Relaxed structures from a DFT study of Sn on In's site at the In core of the 30° Shockley partial in InP (F-43m)

They can include metastable forms and reference structures, such as a clean host or a free molecule. Learned potentials proposed many of the starting structures, and made any amorphous part.

The defect in the dipole's cell (In287P288Sn, charge +1), relaxed in r2SCAN:
576
Lattice="22.3452 -20.4671 0.9988 21.172 20.4671 -0.9253 0 0 16.707" pbc="T T T"
P 13.006 9.791 -0.404
In 27.544 7.221 -0.253
P 27.513 9.775 -0.255
In 15.434 10.634 -0.276
In 29.907 10.642 -0.338
P 15.465 13.199 -0.251
P 17.894 6.389 -0.227
P 25.141 6.374 -0.195
In 20.313 7.227 -0.191
P 20.285 9.783 -0.205
In 22.698 10.628 -0.201
P 22.7 13.185 -0.16
In 17.892 14.042 -0.171
In 25.105 14.035 -0.195
In 25.213 3.82 -0.134
P 17.963 16.602 -0.076
P 25.131 16.59 -0.11
In 20.389 17.47 -0.054
In 15.859 0.442 0.036
In 22.938 0.414 0.024
P 13.522 -0.48 0.142
In 27.998 -2.982 0.239
In 13.549 -3.035 0.296
P 30.53 -7.227 0.393
P 32.983 -3.743 0.375
In 11.177 -6.568 0.488
In 32.95 -6.329 0.486
P 11.227 -4.052 0.498
P 8.738 -7.284 0.623
In 6.347 -3.007 0.743
In 35.423 -2.93 0.855
P 6.393 -0.443 0.877
In 4.059 0.469 0.998
P 42.949 -0.438 1.1
In 40.555 0.425 1.167
P 4.408 3.003 1.25
P 35.619 -0.399 1.297
In 6.86 3.833 1.309
P 6.922 6.39 1.424
In 35.928 3.899 1.531
P 9.976 -0.638 1.635
P 35.972 6.445 1.564
In 9.36 7.205 1.619
P 11.892 2.922 1.72
P 33.529 3.121 1.701
In 31.15 7.278 1.7
P 31.134 9.823 1.729
In 11.795 10.67 1.666
In 14.302 3.827 1.845
P 14.244 6.384 1.764
P 28.764 6.385 1.826
P 16.653 9.789 1.823
In 26.311 10.627 1.841
In 28.82 3.829 1.895
P 21.524 6.377 1.904
In 16.668 7.23 1.851
In 23.934 7.224 1.895
P 23.904 9.779 1.885
In 19.074 10.633 1.881
P 19.091 13.192 1.92
P 26.306 13.182 1.878
In 21.507 14.045 1.937
P 31.272 -0.457 1.98
P 19.183 2.976 1.954
P 26.426 2.967 1.955
In 21.595 3.822 1.969
P 21.565 16.603 2.031
In 23.977 17.469 2.003
P 24.182 -0.442 2.106
In 12.245 0.411 2.145
In 19.347 0.427 2.135
In 26.581 0.414 2.066
P 16.947 -0.427 2.186
P 19.528 -17.483 2.303
In 21.938 -16.618 2.254
P 22.006 -14.061 2.338
In 24.423 -13.21 2.344
In 21.996 -6.392 2.341
P 21.93 -3.837 2.264
In 17.102 -2.98 2.301
In 24.342 -2.993 2.271
In 33.512 0.657 2.345
In 17.205 -13.187 2.403
P 24.445 -10.652 2.374
P 17.204 -10.635 2.429
In 19.613 -9.791 2.379
In 26.866 -9.809 2.419
P 19.585 -7.236 2.36
P 26.856 -7.249 2.387
P 14.709 -3.848 2.411
P 29.232 -3.842 2.358
In 31.65 -2.959 2.396
In 14.753 -6.404 2.45
In 29.277 -6.4 2.462
In 9.963 -3.103 2.481
P 31.727 -10.685 2.563
In 12.376 -9.819 2.569
P 12.357 -7.271 2.611
P 34.164 -7.219 2.601
In 7.534 -6.437 2.72
In 36.599 -6.402 2.829
P 7.56 -3.886 2.78
In 7.825 0.43 2.807
P 36.66 -3.841 2.923
In 39.107 -3.009 3.021
P 2.968 -0.438 3.104
P 39.368 -0.46 3.244
In 0.579 0.435 3.163
In 36.983 0.376 3.366
P 8.135 2.929 3.381
P 37.1 2.96 3.576
In 10.593 3.725 3.747
P 10.584 6.31 3.729
In 34.775 7.275 3.67
In 32.377 3.988 3.813
P 32.347 6.514 3.797
In 13.001 7.213 3.835
P 13.006 9.787 3.773
In 29.928 10.652 3.831
In 27.556 7.237 3.917
P 27.526 9.791 3.919
In 15.431 10.636 3.903
P 15.456 13.2 3.93
P 15.526 2.971 3.971
P 30.036 2.966 3.964
In 17.952 3.819 4.027
In 25.216 3.822 4.037
P 17.887 6.376 3.951
P 25.153 6.378 3.978
In 20.306 7.223 3.987
P 20.286 9.781 3.97
In 22.7 10.633 3.976
P 22.715 13.193 4.014
In 17.882 14.04 4.012
In 25.124 14.051 3.98
In 30.118 0.388 4.106
P 22.816 2.969 4.063
P 17.944 16.599 4.116
P 25.19 16.613 4.063
In 20.366 17.464 4.129
P 27.733 -0.455 4.195
P 20.586 -0.437 4.207
In 15.66 0.426 4.237
In 22.98 0.419 4.187
P 23.13 -17.475 4.34
In 25.552 -16.612 4.345
In 20.72 -2.989 4.347
In 18.32 -16.625 4.401
P 25.628 -14.056 4.437
In 20.8 -13.207 4.433
P 23.208 -7.243 4.437
P 18.319 -3.839 4.382
P 25.563 -3.848 4.379
In 27.98 -2.998 4.419
P 13.221 -0.435 4.371
P 18.391 -14.064 4.477
In 28.054 -13.21 4.503
P 20.813 -10.648 4.465
P 28.091 -10.648 4.519
In 16.004 -9.796 4.529
In 23.228 -9.801 4.459
P 15.977 -7.246 4.521
In 18.379 -6.393 4.451
In 25.626 -6.404 4.464
P 32.99 -3.732 4.542
In 13.476 -2.986 4.478
P 13.603 -10.652 4.625
In 30.518 -9.8 4.631
P 30.533 -7.225 4.569
In 11.115 -6.36 4.673
In 32.951 -6.318 4.659
P 11.059 -3.769 4.691
P 8.735 -7.262 4.798
In 6.434 -2.999 4.91
In 35.455 -2.974 5.021
P 6.735 -0.439 5
In 4.29 0.428 5.139
In 33.591 0.652 5.141
P 42.879 -0.444 5.297
In 40.492 0.429 5.378
P 4.445 2.982 5.415
P 35.833 -0.474 5.495
In 6.884 3.816 5.466
P 6.933 6.379 5.587
In 35.953 3.902 5.678
P 35.981 6.447 5.743
In 9.364 7.204 5.787
In 11.795 10.671 5.84
P 11.841 2.887 5.927
P 33.568 3.103 5.868
P 14.23 6.36 5.946
In 31.139 7.298 5.902
P 31.13 9.839 5.915
In 14.273 3.795 6.034
In 28.81 3.834 6.027
P 28.758 6.391 6.001
In 16.657 7.217 6.027
P 16.649 9.779 5.998
In 26.31 10.621 6.016
P 19.19 2.976 6.127
P 26.418 2.969 6.131
In 21.601 3.821 6.143
P 21.527 6.376 6.078
In 23.937 7.221 6.066
P 23.903 9.776 6.059
In 19.071 10.625 6.056
P 19.095 13.185 6.092
P 26.3 13.175 6.06
In 21.51 14.043 6.108
P 31.467 -0.385 6.182
P 21.574 16.602 6.196
In 23.985 17.477 6.161
P 16.969 -0.436 6.282
P 24.151 -0.446 6.303
In 19.364 0.426 6.268
In 26.539 0.416 6.269
In 21.925 -16.615 6.433
P 19.514 -17.481 6.479
P 22.001 -14.058 6.516
In 24.416 -13.2 6.522
P 19.582 -7.236 6.545
In 21.994 -6.394 6.523
P 14.71 -3.856 6.537
P 21.925 -3.839 6.451
P 29.256 -3.82 6.529
In 17.102 -2.988 6.457
In 24.336 -2.997 6.452
In 17.211 -13.185 6.577
P 17.205 -10.633 6.614
P 24.446 -10.642 6.55
In 19.613 -9.791 6.559
In 26.868 -9.8 6.598
P 26.865 -7.238 6.563
In 14.759 -6.41 6.608
In 29.288 -6.384 6.636
In 31.675 -2.913 6.563
In 12.103 0.403 6.566
P 31.729 -10.687 6.737
In 12.376 -9.821 6.705
P 12.361 -7.275 6.701
P 34.161 -7.22 6.776
In 7.528 -6.453 6.907
In 9.927 -3.103 6.92
In 36.595 -6.407 7.018
P 7.529 -3.906 7
P 36.647 -3.846 7.127
In 39.088 -2.996 7.21
P 3.003 -0.427 7.194
In 7.68 0.447 7.233
In 0.607 0.436 7.284
P 39.305 -0.443 7.471
In 36.919 0.46 7.605
P 8.091 2.966 7.583
P 9.932 -0.629 7.745
P 37.102 3.01 7.761
In 34.764 7.288 7.839
In 10.561 3.745 7.944
In 32.358 3.909 7.947
P 10.575 6.324 7.909
P 13.006 9.79 7.948
P 32.356 6.458 7.966
In 12.997 7.216 8.011
In 29.908 10.642 8.014
P 15.555 2.976 8.143
P 29.997 3.003 8.13
P 17.895 6.389 8.127
In 27.546 7.222 8.096
P 20.285 9.782 8.147
P 27.514 9.776 8.098
In 15.435 10.63 8.08
P 15.467 13.194 8.106
In 30.167 0.457 8.2
P 22.81 2.967 8.244
In 17.968 3.837 8.198
In 25.213 3.82 8.216
P 25.142 6.374 8.158
In 20.313 7.227 8.161
In 22.698 10.628 8.151
P 22.7 13.184 8.192
In 17.893 14.039 8.183
In 25.106 14.035 8.157
P 25.131 16.59 8.242
P 27.785 -0.439 8.346
P 17.967 16.599 8.278
In 20.392 17.468 8.301
P 20.535 -0.433 8.394
In 15.859 0.442 8.388
In 22.938 0.414 8.376
P 23.139 -17.475 8.505
In 25.562 -16.615 8.503
In 20.702 -2.984 8.525
P 13.522 -0.48 8.495
In 18.337 -16.615 8.585
P 25.632 -14.058 8.602
In 20.804 -13.203 8.613
P 20.82 -10.646 8.643
In 23.233 -9.798 8.638
P 23.215 -7.241 8.614
In 18.364 -6.388 8.631
In 25.633 -6.398 8.639
P 18.295 -3.832 8.562
P 25.574 -3.84 8.553
In 13.549 -3.035 8.65
In 27.991 -2.986 8.584
P 18.395 -14.057 8.655
In 28.061 -13.223 8.67
P 28.091 -10.657 8.693
In 15.987 -9.791 8.706
P 15.956 -7.236 8.703
P 30.527 -7.231 8.745
P 32.97 -3.746 8.718
P 13.576 -10.626 8.802
In 30.517 -9.806 8.806
In 11.177 -6.567 8.841
In 32.947 -6.332 8.836
P 11.227 -4.052 8.851
P 8.738 -7.284 8.977
In 6.348 -3.007 9.095
In 35.409 -2.953 9.201
P 6.394 -0.444 9.23
In 4.06 0.469 9.352
P 42.956 -0.44 9.462
In 40.564 0.425 9.529
P 4.408 3.004 9.603
P 35.629 -0.411 9.654
In 6.86 3.834 9.662
P 6.922 6.39 9.777
In 35.948 3.902 9.868
P 35.973 6.445 9.912
P 9.976 -0.638 9.988
In 9.36 7.205 9.973
In 11.796 10.668 10.018
P 11.892 2.922 10.073
P 33.531 3.152 10.053
P 14.244 6.384 10.118
In 31.143 7.289 10.056
P 31.132 9.832 10.088
In 14.302 3.826 10.198
In 28.813 3.836 10.233
P 28.761 6.391 10.181
In 16.669 7.228 10.205
In 23.934 7.224 10.246
P 16.654 9.787 10.178
P 23.904 9.779 10.237
In 19.075 10.631 10.235
In 26.311 10.627 10.193
P 26.306 13.183 10.231
P 31.257 -0.462 10.337
P 19.182 2.976 10.307
P 26.423 2.97 10.31
In 21.594 3.822 10.321
P 21.524 6.377 10.257
P 19.094 13.19 10.274
In 21.509 14.043 10.291
In 26.569 0.417 10.421
P 21.568 16.601 10.385
In 23.98 17.468 10.357
P 16.946 -0.427 10.54
P 24.174 -0.443 10.463
In 12.245 0.411 10.498
In 19.346 0.427 10.488
In 33.487 0.673 10.513
In 21.942 -16.618 10.607
P 21.929 -3.837 10.618
In 24.341 -2.994 10.625
P 19.533 -17.483 10.654
P 22.006 -14.061 10.692
In 24.423 -13.21 10.698
P 24.445 -10.651 10.728
In 19.613 -9.791 10.732
P 19.584 -7.236 10.714
P 26.856 -7.248 10.74
In 21.996 -6.392 10.695
P 29.228 -3.841 10.708
In 17.102 -2.98 10.655
In 31.647 -2.972 10.743
In 17.208 -13.187 10.752
P 17.204 -10.635 10.782
In 26.866 -9.808 10.772
In 14.753 -6.403 10.804
In 29.277 -6.402 10.813
P 14.709 -3.847 10.765
In 9.963 -3.103 10.834
P 31.728 -10.685 10.917
In 12.376 -9.817 10.922
P 12.357 -7.269 10.966
P 34.165 -7.22 10.951
In 7.534 -6.436 11.073
P 7.56 -3.885 11.133
In 36.6 -6.404 11.183
In 7.825 0.43 11.16
P 36.659 -3.837 11.275
In 39.112 -3.017 11.373
P 2.973 -0.439 11.459
In 0.586 0.436 11.52
P 39.363 -0.464 11.605
In 36.989 0.388 11.714
P 8.136 2.93 11.734
P 37.109 2.963 11.921
In 34.779 7.275 12.018
In 10.593 3.725 12.101
P 10.585 6.31 12.083
P 13.007 9.787 12.127
In 32.357 4.003 12.155
P 32.347 6.521 12.154
In 13.002 7.212 12.188
In 29.924 10.658 12.188
P 15.526 2.971 12.324
P 30.026 2.978 12.315
P 17.887 6.375 12.306
P 25.149 6.38 12.332
In 20.306 7.222 12.341
In 27.55 7.241 12.271
P 20.287 9.78 12.324
P 27.524 9.794 12.274
In 15.432 10.636 12.256
In 22.701 10.633 12.329
P 15.457 13.202 12.283
In 25.125 14.051 12.334
In 30.093 0.408 12.443
P 22.812 2.97 12.417
In 17.952 3.818 12.381
In 25.21 3.825 12.39
P 22.716 13.192 12.369
In 17.885 14.038 12.365
P 25.192 16.613 12.417
In 22.974 0.419 12.543
P 17.947 16.597 12.469
In 20.369 17.462 12.482
P 27.726 -0.455 12.551
P 20.582 -0.438 12.562
In 15.66 0.426 12.591
P 23.132 -17.474 12.694
In 25.554 -16.611 12.699
P 18.318 -3.84 12.736
P 25.565 -3.846 12.734
In 20.72 -2.989 12.702
P 13.221 -0.435 12.724
In 18.336 -16.621 12.752
P 18.39 -14.062 12.829
P 25.629 -14.054 12.791
In 20.801 -13.206 12.786
P 20.814 -10.647 12.819
In 23.229 -9.8 12.813
P 23.209 -7.242 12.792
In 18.379 -6.394 12.805
In 25.628 -6.403 12.818
In 13.476 -2.986 12.832
In 27.983 -2.999 12.773
In 28.055 -13.209 12.857
P 28.091 -10.646 12.873
In 16.004 -9.797 12.882
P 15.976 -7.247 12.875
P 30.532 -7.223 12.922
P 32.986 -3.74 12.89
P 13.603 -10.654 12.978
In 30.519 -9.799 12.985
In 11.114 -6.359 13.028
In 32.954 -6.332 13.012
P 11.058 -3.768 13.045
P 8.733 -7.257 13.153
In 6.435 -2.999 13.264
In 35.44 -2.987 13.368
P 6.738 -0.439 13.354
Sn 33.564 0.676 13.41
In 4.293 0.428 13.494
P 42.879 -0.444 13.65
In 40.496 0.434 13.733
P 4.446 2.982 13.77
In 6.885 3.817 13.82
P 35.784 -0.447 13.85
P 6.934 6.38 13.94
In 35.982 3.895 14.027
P 35.972 6.437 14.095
In 9.365 7.206 14.141
P 33.572 3.09 14.207
In 11.796 10.671 14.194
P 11.841 2.887 14.281
P 14.23 6.361 14.3
In 31.134 7.301 14.26
P 31.129 9.84 14.269
In 14.273 3.796 14.388
In 28.8 3.841 14.384
P 21.526 6.376 14.433
P 28.754 6.395 14.354
In 16.657 7.217 14.381
In 23.935 7.222 14.421
P 16.649 9.779 14.351
P 23.902 9.777 14.414
In 19.072 10.625 14.41
In 26.309 10.622 14.371
P 19.096 13.185 14.447
P 26.299 13.175 14.415
P 31.485 -0.375 14.509
P 19.189 2.975 14.481
P 26.412 2.971 14.483
In 21.599 3.822 14.498
In 21.511 14.043 14.462
P 21.575 16.602 14.55
In 23.985 17.477 14.514
P 16.968 -0.437 14.636
In 19.362 0.425 14.623
In 26.533 0.419 14.628
P 24.148 -0.447 14.656
P 19.516 -17.477 14.835
In 21.929 -16.612 14.788
P 21.925 -3.84 14.804
In 17.101 -2.988 14.811
In 24.337 -2.997 14.807
P 22.002 -14.055 14.87
In 17.208 -13.19 14.931
In 24.418 -13.196 14.876
P 24.449 -10.638 14.904
In 19.611 -9.793 14.913
P 19.581 -7.238 14.899
P 26.872 -7.23 14.917
In 21.993 -6.395 14.877
P 14.71 -3.857 14.891
P 29.271 -3.801 14.885
In 31.703 -2.93 14.929
In 12.103 0.403 14.92
P 17.201 -10.638 14.967
In 26.872 -9.794 14.953
In 14.758 -6.411 14.961
In 29.297 -6.374 14.992
P 31.73 -10.685 15.09
In 12.376 -9.823 15.059
P 12.36 -7.276 15.055
P 34.163 -7.218 15.131
In 7.527 -6.452 15.262
In 9.927 -3.102 15.274
In 36.596 -6.398 15.367
P 7.528 -3.905 15.355
P 36.644 -3.831 15.475
P 3.004 -0.427 15.547
In 39.09 -2.995 15.56
In 0.609 0.437 15.636
In 7.681 0.447 15.588
P 39.284 -0.438 15.808
P 8.091 2.966 15.937
In 36.904 0.476 15.99
P 9.932 -0.629 16.099
P 37.1 3.022 16.124
In 34.765 7.282 16.2
In 10.561 3.745 16.298
In 32.355 3.888 16.333
P 10.575 6.324 16.262
P 32.36 6.439 16.306
In 12.997 7.217 16.365
P 15.555 2.976 16.497
P 29.99 3.004 16.479
In 30.187 0.467 16.582
P 22.81 2.966 16.598
In 17.967 3.837 16.552
P 20.535 -0.433 16.748
P 27.8 -0.435 16.687
P 23.139 -17.475 16.86
In 18.339 -16.611 16.942
In 25.563 -16.614 16.857
P 18.295 -3.833 16.915
P 25.58 -3.837 16.906
In 20.701 -2.985 16.879
P 18.394 -14.054 17.01
P 25.633 -14.057 16.956
In 20.804 -13.202 16.966
In 28.062 -13.222 17.023
P 28.092 -10.655 17.047
P 20.82 -10.645 16.996
In 23.234 -9.796 16.992
P 23.218 -7.239 16.967
In 18.364 -6.389 16.984
In 25.636 -6.395 16.993
In 15.986 -9.794 17.061
P 15.955 -7.238 17.056
P 13.575 -10.631 17.155
In 30.518 -9.804 17.159
